Computed values

[DD-PBE0 on HSE06 geometries] HfZrO4 (Pc), Al on Hf's site next to W on Hf's site, polar orthorhombic phase, Hf and Zr in alternate (001) planes, charge -1, spin 1, about C1 symmetry, nucleus: Zr with 7 O at 2.02 to 2.34 Å, 3.41 Å from the atom with the most spin (remark: hardly checked against measurements for such a metal; the isotropic part lacks core polarization): axial hyperfine parameter b of ⁹¹Zr (defined by A∥ = a + 2b) = 0.24 MHz
[harmonic transition-state theory on rev-vdW-DF2] surface reaction SiCl₄_ad → SiCl₃_ad + Cl_ad on Si-terminated NbSi₂(10-12) in the presence of 16.3 coadsorbed F per nm², slab area 1.53 × 10⁻¹⁴ cm² per cell (remark: this method missed its lab check on clean surfaces' barriers; the layer has a lower arrangement that the search missed; the barrier may be too high, as the path starts above the reactants' lowest state; the surface itself rearranges; counts from the reactant's rearranged layer; the top may be too high, as its layer is in a higher form than the reactant's; may include a further rebuilding of the surface; may be too fast, as any rise to the separated fragments isn't counted): log10 of the reactive sticking probability at 300 °C, assuming no blocking by the layer = -31.5